Computed values

bare Ir(111) slab, surface Ir atom (bonded to 9 Ir, and to Br and Ti of the adsorbate; 0.1 Å above the adsorbate-free surface's top heavy atom; one of 3 alike) beside intact adsorbed TiBr4, coverage 0.98 per nm² | r²SCAN ΔSCF on r²SCAN+rVV10 geometries (remark: its lab check passed, but had no case like this) | Ir 4f7/2 binding energy (referenced to the Fermi level, calibrated to one measured line): 60.55 eV | iridium 4f7/2 core-electron binding energy shift (ΔCEBE) from the same level in the substrate: -0.26 eV | Ir 4f7/2 core-level shift excluding final-state screening, relative to the same line of the substrate: -0.30 eV | Ir 4f7/2 core-level shift from the substrate line (final-state part only): 0.04 eV